DFT results

Task: estimate the r2SCAN result for a freestanding (110) thin film (t = 1.17 nm) of tantalum [Im-3m, #229] (5 atomic layers, with 6.5 Cl atoms/nm² adsorbed in an ordered layer on the top face, 300 K, current along [001]) (remark: not checked against measurements).
Answer: ballistic conductance per width 20.8 G₀/nm, ballistic conductance per cross-sectional area 1.38 ×10¹⁵ S/m², ratio to the bulk's ballistic conductance per area 0.784, ratio to the bulk's conductivity (at the same constant relaxation time) 0.666 and ratio to the clean film's ballistic conductance (along the same crystal direction) 0.894